Calculated properties

[LDA on rescaled PBEsol geometries] AlNi in Pm-3m, step (edge ∥ [011]) on the (100) surface (Al termination), unreconstructed, one layer high, from the vicinal (5 -1 1) surface with terraces 10.1 Å wide, third lowest-energy edge termination in PBEsol at midway chemical potentials, whose least coordinated atom is Al with 4 neighbours, with 1 more Al atom per period than the crystal and its terraces would have (remark: such dipoles came out smaller than the few measured ones): step-edge dipole p_step per unit cell along the step (positive if the work function drops) = -0.185 D
[rev-vdW-DF2] an adlayer of iPr-amd on Al-terminated θ-CuAl2(001), 1.83 nm² cell, iPr-amd: N,N'-diisopropylacetamidinate (remark: not checked against measurements; the surface itself rearranges; at best metastable in rev-vdW-DF2; may be far too high, as forms that rebuild the surface were set aside): integral formation energy per adsorbate at 2.7 nm⁻² coverage, vs. CH4(g), NH3(g) and H2(g) = 6.73 eV
[HSE06 on r2SCAN geometries] In2O3:W (Ia-3, 6.25% of In sites, [W] = 1.9×10²¹ cm⁻³), periodically repeated neutral dopants, site with 6 O neighbors and point symmetry 2, r2SCAN lattice constants of the pristine host, no SOC (remark: not checked against measurements; another form is close in energy, and other methods may prefer it): fraction of the conduction band edge state on tungsten = 6.0 %, difference in conduction band edge energy between spin channels (minority minus majority) = -0.095 eV
[RPBE on rescaled r2SCAN geometries] MoSi2 in I4/mmm, self-supporting film (orientation (110), thickness 1.13 nm), thickness: 5 atomic layers, top-side adsorbate: ordered N at 5.6 atoms/nm², temperature: 300 K, transport direction: [1-1-1] (remark: not checked against measurements): G_ball/W (ΔE_F = -0.2 eV) = 3.03 G₀/nm, G_ball/W (ΔE_F = -0.1 eV) = 3.41 G₀/nm, G_ball/W (ΔE_F = +0.1 eV) = 4.27 G₀/nm, G_ball/W (ΔE_F = +0.2 eV) = 4.19 G₀/nm